Simulation summary

compound; symmetry; theory; remark; result
ScGa2Al4P7; Imm2; DFT (r2SCAN); -; theoretical smallest direct gap 1.679 eV
monoclinic F6NO2Ta; No. 12; SevenNet-l3i5+D3(BJ) (machine-learned potential); "doubtful: it relaxed to a cell whose proportions differ from the given one's by over 8%; without LO-TO splitting"; highest zone-center phonon 2455 cm-1